Computed values

Ti2VMnAs2 (space group P-4m2) | r2SCAN meta-GGA | formation energy: -0.76 eV/atom